Simulation summary

With PET-OMAD-S (machine-learned potential), we obtain for Ga at the Al position (Ga_Al) (site 2 of 3) in Al5 Ta1 Ti4 (P4/mmm) (1 out of 20) a substitution energy of -0.1 eV.
With DFT-HSE06, we obtain for Ba2 Lu2 O5 (Ima2) a calculated widest gap near the Fermi level of 3.885 eV and a calculated gap between filled and empty levels of 3.885 eV.
Calculations on the (010) surface plane of Ag2 Sr1 Te2 (C2/c) (8.8 Å thin film) with DFT-HSE06 yield a mean distance to the nearest neighbour of 2.821 Å, a distance between the film's outermost nuclei of 7.194 Å and a shortest distance between two atoms of 2.694 Å.
Calculations on P at the Te position (P_Te) in Cu4 Te4 Ti1 (I-42m) (1 out of 16) with r²SCAN+rVV10 yield a substitution energy of 0.6 eV.
With r²SCAN+SOC, we obtain for a neutral vacant Sb site (Vac_Sb) (5-fold site) in Ca2 In1 Rh4 Sb3 (P-4m2) (vs. pure elements, 30 atoms/cell) (remark: doubtful: it includes the strain energy of another functional's geometry) a defect formation energy of 3.7 eV.
With rSCAN, we obtain for Sb at the S position (Sb_S) in ordered HgS0.25Se0.75 (P3m1) (1 out of 4) (remark: doubtful: it includes the strain energy of another functional's geometry) a substitution energy of 1.2 eV.
Calculations on CaIr2O6 (P-31m) with DFT-HSE06 yield a net moment of 0.4 μB/atom.
With DFT-PBEsol, we obtain for a neutral Sb-on-Cd antisite defect (Sb_Cd) in Bi1 Ca2 Cd1 Sb1 (Cmc21) (vs. pure elements, 30 atoms/cell) a defect formation energy of 1.5 eV.
Calculations on the (110) surface plane of ordered Cs0.8K0.2Au (P4/mmm) (8.8 Å thin film) with DFT-PBEsol yield a surface energy of 0.2 J/m2.
With HSE12s, we obtain for the (11-20) surface of InSnBi (P3m1) (6.8 Å film) (remark: doubtful: it includes the strain energy of another functional's geometry) a surface energy of 0.3 J/m2.
Calculations on a (100) slab of Hf1 Nb2 Si2 (~10 Å thick, indexed on the ordered crystal's axes) with DFT-HSE06 yield a work function of 4.1 eV.
With PBEsol+DMFT, we obtain for a neutral interstitial H atom (H_i) in Ca1 Ni8 (I4/mmm) (27-atom simulation cell) a largest lasting moment of a d shell in the paramagnet of 0.312 μB and a largest instantaneous moment of a d shell of 1.018 μB.
With optB88-vdW, we obtain for the (010) surface of Cd2HgTe3 (Cc) (13.8 Å film) an electron affinity of 4.4 eV.
Calculations on MgZn2F6 (P-31m) with SevenNet-0 (machine-learned potential) yield a volume of 12 Å³/atom.
Calculations on Gd at the Ba position (Gd_Ba) (site 2 of 2) in Ba3 O9 Ti1 Zr2 (P-3m1) (1 out of 9) with DFT-PBEsol yield a lattice constant a of 5.807 Å, a lattice constant c of 7.114 Å and a change in volume per atom of -0.314 %.
Calculations on the (001) surface plane of Al3 Ir1 (Cmcm) (4.2 Å thin film) with DFT-PBEsol yield a surface energy of 2.0 J/m2.